Simulation summary

According to ωB97M-V//ωB97X-D3(BJ), the gas-phase fragmentation of precursor ion [Si(OH)]⁻ to product ion [OH]⁻ by neutral loss of Si (remark: not checked against measurements) has an energy of dissociation at 0 K of 3.71 eV.
At the rev-vdW-DF2 level, CH3 on Mo(110) (periodic surface cell of 1.12 square nanometres) (remark: at best metastable in rev-vdW-DF2; a forced packing, past saturation) shows a work function Φ at 12.5 nm⁻² of 3.81 eV and a q_Bader per adsorbate (average, 12.5 nm⁻²) of -0.46 e.